Within r2SCAN on r2SCAN+rVV10 geometries, a surface Hf atom (bonded to 2 O and 5 F; 1.9 Å below the adsorbate-free surface's top heavy atom) beside intact adsorbed HfCl4 on non-crystalline HfO2 carrying 6.7 fluorine atoms per nm² of surface (surface coverage 0.84 nm⁻²) (remark: one small patch, and a learned potential made the glass; the surface is metastable, as it has a lower form; a bond of the surface opens) is found to have a Bader charge of Hf (ground state) of 2.74 e and a Bader charge of Hf (with the core hole, counting its charge) of 2.93 e.
Within DFT-r2SCAN, a Hf atom (bonded to 5 O at 2.04 to 2.64 Å; 5.1 Å into the amorphous HfO2 from the electrode's outer plane) in a stack of amorphous HfO2 between TiN(111) electrodes with 5.2 more O per nm² (remark: one small model of the interface; the stack has a lower, rebuilt form) is found to have a Bader charge of Hf (ground state) of 1.92 e.
hafnium interstitial in amorphous Si3N4 (in charge state 0, mean value across supercells) was studied in DFT-r2SCAN (remark: a learned potential made the glass), where its Bader charge of Hf (at the transition state of migration) equals 2.02 e, its net spin moment (at the transition state of migration) equals 0.0 μB, its distance from Hf to its nearest atom (at the transition state of migration) equals 2.01 Å and its strain energy of the glass (at the transition state of migration) equals 10.93 eV.
Within DFT-r2SCAN, a Hf atom (bonded to 6 O at 1.97 to 2.37 Å and 1 N at 2.19 Å; 2.2 Å from the defect's centre; 2.7 Å into the amorphous HfO2 from the electrode's outer plane) at an O vacancy (2.0 Å into the amorphous HfO2 from the electrode's outer plane) in a stack of TaN(001)/a-HfO2/TaN(001) (+4.8 O/nm²) (remark: one small model of the interface; the stack has a lower, rebuilt form; includes a wider rearrangement of the stack; atoms move off their sites) is found to have a Bader charge of Hf (ground state) of 2.64 e and a gain of electrons on the atom with a core hole (in the bands within about 1 eV of the Fermi level) of 0.39.
an extra Hf atom in amorphous InGaZnO4 (charge +4, mean over cells) was studied in DFT-r2SCAN (remark: a learned potential made the glass), where its Bader charge of Hf (at the transition state of migration) equals 2.63 e, its net spin moment (at the transition state of migration) equals 0.0 μB, its distance from Hf to its nearest atom (at the transition state of migration) equals 1.96 Å and its strain energy of the glass (at the transition state of migration) equals 10.37 eV.
Hf on Ga's site next to a vacancy of Ga in beta-Ga2O3 (space group C2/m) (charge -2, on the Ga site with 4 O at 1.84 to 1.87 Å, atom: Hf with 6 O at 2.04 to 2.08 Å, part of the defect) was studied in DFT-r2SCAN, where its Bader charge of Hf (ground state) equals 2.62 e.
Hafnium diffusing interstitially in NW (space group #221) was studied in DFT-r2SCAN, where its Bader charge of Hf (in the lowest state) equals 2.10 e, its magnetic moment of Hf (in the lowest state) equals 0 μB, its relaxation volume (in the lowest state) equals 11.9 Å³ and its shortest Hf-N distance (in the lowest state) equals 2.14 Å.
Within r2SCAN on r2SCAN+rVV10 geometries, a Hf atom (bonded to 4 I, and to N of the surface) of intact adsorbed HfI4 on bare cubic TaN(100), distorted (coverage 0.65 per nm²) (remark: the thin slab distorts; the surface is metastable, as it has a lower form) is found to have a Bader charge of Hf (ground state) of 1.68 e, a Bader charge of Hf (with the core hole, counting its charge) of 1.24 e and an adsorbate's gain of Bader electrons with the core hole (which overstates the charge transfer) of 1.25.